Calculated properties

When cubic Cu4AgTi in F-43m, No. 216 is calculated with DFT-LDA, the D(E) averaged from about 0.4 eV below to about 0.4 eV above E_F is 0.611 states/eV per atom.

We ran DFT (PBEsol) on the neutral aluminum self-interstitial (Al_{i}) in triclinic Al11FeLa in P-1, No. 2 (26-atom supercell) and found that its D(E) averaged from about 0.4 eV below to about 0.4 eV above E_F is 0.457 states/eV per atom.

When cubic Lu2Y6O in Fm-3m, No. 225 is calculated with DFT (PBEsol), the D(E) averaged from about 0.4 eV below to about 0.4 eV above E_F is 1.185 states/eV per atom.

When NbMoAl2 in P4mm is calculated with DFT-LDA, the D(E) averaged from about 0.4 eV below to about 0.4 eV above E_F is 0.693 states/eV per atom and the mixing energy relative to MoAl and NbAl in the P4/nmm structure is 6.527 meV atom⁻¹.

When a gallium substitutional on tin (Ga_{Sn}) (7-fold site) in cubic Sn7Co3 in Im-3m, No. 229 (1 in every 28 substituted) is calculated with DFT (PBEsol), the D(E) averaged from about 0.4 eV below to about 0.4 eV above E_F is 0.440 states/eV per atom.

When an antimony substitutional on tellurium (Sb_{Te}) (site 3 of 3) in monoclinic ordered In0.5Ga0.5Se0.625Te0.375 in Pm, No. 6 (1 in every 6 substituted) is calculated with HSE06+D3(BJ) (remark: doubtful: the result may owe much to the strain of another method's geometry), the computed width of the largest electronic gap close to E_F is 0.892 eV.

We ran r2SCAN meta-GGA on a neutral missing cobalt atom (v_{Co}) (next to 8 Co, 2 Nb and 2 Ta) in orthorhombic Co9NbTaTi in Amm2, No. 38 (24-atom host supercell, chemical potentials taken from the elemental phases) (remark: doubtful: the cells may differ in a second way, such as a distortion that only some of them made, so their differences needn't come from the stated change) and found that its formation energy E_f is 0.8 eV.

We ran r2SCAN meta-GGA on Ga substituting for Ge in wurtzite-stannite Cu2ZnGeS4 in Pmn21 (1 in 4) and found that its cell parameter a is 7.397 Å, its lattice parameter b is 6.491 Å, its c is 6.178 Å, its average distance from the impurity site to the 4 nearest atoms is 2.280 Å and its relative change in mean atomic volume is 0.073 %.